Calculations on SnSi7C8 [R3m] with SevenNet-0 (machine-learned potential) yield an elastic constant C44 of 97.86 GPa, a Poisson's ratio (Hill average) of 0.263 and a Vickers hardness (empirical estimate) of 16.34 GPa. With SevenNet-l3i5 (machine-learned potential), we obtain for WSiC2 [P6_3mc, #186] an elastic constant C44 of 51.92 GPa, a Poisson's ratio (Hill average) of 0.370, a longitudinal speed of sound in a polycrystal of 6.854 km/s, a transverse speed of sound in a polycrystal of 3.116 km/s and an elastic Debye temperature of 464.0 K. Calculations on ScAlO3 [R3c, #161] with SevenNet-0 (machine-learned potential) yield an elastic constant C44 of 95.64 GPa, a Poisson's ratio (Hill average) of 0.281, a longitudinal speed of sound in a polycrystal of 8.849 km/s, a transverse speed of sound in a polycrystal of 4.885 km/s and an elastic Debye temperature of 750.8 K. Experiment gives ScAlO3 (perovskite, Pnma) a longitudinal speed of sound of 10.08 km/s (isotropic aggregate) and a transverse speed of sound of 5.72 km/s (isotropic aggregate). Calculations on MgGeN2 [R3m, #160] with PET-OMat-S (machine-learned potential) yield an elastic constant C44 of 55.80 GPa, a Poisson's ratio (Hill average) of 0.265, a longitudinal speed of sound in a polycrystal of 7.204 km/s, a transverse speed of sound in a polycrystal of 4.077 km/s and an elastic Debye temperature of 584.4 K. With PET-MAD-S 1.6 (machine-learned potential), we obtain for TaNb2V3N6 [P-6, #174] an elastic constant C44 of 184.4 GPa, a highest zone-centre vibration of the computed cell of 737.1 cm⁻¹, an energy of mixing from TaVN2 and NbVN2 in the P-6 structure of 0.001 meV/atom, a Poisson's ratio (Hill average) of 0.244, a longitudinal speed of sound in a polycrystal of 8.349 km/s and a transverse speed of sound in a polycrystal of 4.861 km/s. With PET-OMat-S (machine-learned potential), we obtain for Si3Ge2Sn [P3m1, #156] an elastic constant C44 of 35.97 GPa. With rigid-ion Morse (force field), we obtain for Ba2SnTiO6 [P4/mmm] an elastic constant C44 of 111.7 GPa. Calculations on Al4PAs3 [I-42m] with MACE-MPA-0 (machine-learned potential) yield an elastic constant C44 of 51.85 GPa, a Poisson's ratio (Hill average) of 0.310, a Vickers hardness (empirical estimate) of 5.815 GPa, a longitudinal speed of sound in a polycrystal of 6.482 km/s, a transverse speed of sound in a polycrystal of 3.400 km/s and an elastic Debye temperature of 400.1 K. Calculations on ilmenite ZnSnO3 with MACE-MPA-0 (machine-learned potential) yield an elastic constant C44 of 22.67 GPa. Calculations on InGa3O6 [R3] with SevenNet-l3i5 (machine-learned potential) yield an elastic constant C44 of 61.81 GPa, a Poisson's ratio (Hill average) of 0.322, a longitudinal speed of sound in a polycrystal of 6.571 km/s, a transverse speed of sound in a polycrystal of 3.368 km/s and an elastic Debye temperature of 507.9 K. Calculations on YScAl2O6 [R3] with LDA yield an elastic constant C44 of 91.18 GPa, a highest zone-centre vibration of the computed cell of 735.3 cm⁻¹, an energy of mixing from YAl3O6 and YSc3O6 in the R3 structure of 65.45 meV/atom, a Poisson's ratio (Hill average) of 0.294, a longitudinal speed of sound in a polycrystal of 8.393 km/s and a transverse speed of sound in a polycrystal of 4.535 km/s. Calculations on Mg2AgCuAs2 [P-4m2, #115] with SevenNet-0 (machine-learned potential) yield an elastic constant C44 of 5.03 GPa, a Poisson's ratio (Hill average) of 0.427, a longitudinal speed of sound in a polycrystal of 4.039 km/s, a transverse speed of sound in a polycrystal of 1.443 km/s and an elastic Debye temperature of 185.8 K. With MACE-MPA-0 (machine-learned potential), we obtain for LaYO2H2 [P4/nmm] an elastic constant C44 of 55.36 GPa, a highest zone-centre vibration of the computed cell of 1098 cm⁻¹, an energy of mixing from LaOH and YOH in the P4/nmm structure of 25.52 meV/atom, a Poisson's ratio (Hill average) of 0.272, a longitudinal speed of sound in a polycrystal of 5.997 km/s and a transverse speed of sound in a polycrystal of 3.358 km/s. With EAM (force field), we obtain for CoPtNi [P3m1, #156] an elastic constant C44 of 53.77 GPa. Calculations on Ca2Pt3O8 [R-3m, #166] with LDA yield an elastic constant C44 of 29.58 GPa, a Poisson's ratio (Hill average) of 0.356, a longitudinal speed of sound in a polycrystal of 5.036 km/s, a transverse speed of sound in a polycrystal of 2.381 km/s and an elastic Debye temperature of 341.1 K. Calculations on Ni4AgZn5 [P4/mmm, #123] with MACE-MPA-0 (machine-learned potential) yield an elastic constant C44 of 75.23 GPa and a Poisson's ratio (Hill average) of 0.375. With PET-OMat-S (machine-learned potential), we obtain for HgZnS2 [P3m1, #156] an elastic constant C44 of 22.30 GPa. With rigid-ion Morse (force field), we obtain for Mg3ZnGe2O8 [P-3m1, #164] an elastic constant C44 of 52.83 GPa, a highest zone-centre vibration of the computed cell of 880.0 cm⁻¹, a Poisson's ratio (Hill average) of 0.348, a longitudinal speed of sound in a polycrystal of 6.006 km/s, a transverse speed of sound in a polycrystal of 2.898 km/s and an elastic Debye temperature of 432.3 K. Calculations on CaZrS3 [R32] with PET-MAD-S 1.6+D3(BJ) (machine-learned potential) yield an elastic constant C44 of 34.84 GPa. With MACE-MPA-0 (machine-learned potential), we obtain for Rh2Co7Ag3 [P3m1, #156] an elastic constant C44 of 39.53 GPa and a Poisson's ratio (Hill average) of 0.332. Calculations on VGe2Sb [R3m] with PET-MAD-S 1.6 (machine-learned potential) yield an elastic constant C44 of 17.82 GPa, a Poisson's ratio (Hill average) of 0.315, a longitudinal speed of sound in a polycrystal of 3.563 km/s, a transverse speed of sound in a polycrystal of 1.852 km/s and an elastic Debye temperature of 228.2 K. Calculations on Cd5S2Se2Te [I-4m2, #119] with MACE-MPA-0 (machine-learned potential) yield an elastic constant C44 of 21.20 GPa, a Poisson's ratio (Hill average) of 0.354, a longitudinal speed of sound in a polycrystal of 3.464 km/s, a transverse speed of sound in a polycrystal of 1.648 km/s and an elastic Debye temperature of 178.1 K. With PET-OMat-S (machine-learned potential), we obtain for HfZrN2 [P-6m2, #187] an elastic constant C44 of 113.3 GPa, a Poisson's ratio (Hill average) of 0.253, a longitudinal speed of sound in a polycrystal of 6.404 km/s, a transverse speed of sound in a polycrystal of 3.684 km/s and an elastic Debye temperature of 533.0 K. With PET-OMAD-S (machine-learned potential), we obtain for AuCuSnBi [P3m1, #156] an elastic constant C44 of 28.67 GPa, a Poisson's ratio (Hill average) of 0.364, a longitudinal speed of sound in a polycrystal of 3.144 km/s, a transverse speed of sound in a polycrystal of 1.455 km/s and an elastic Debye temperature of 175.1 K.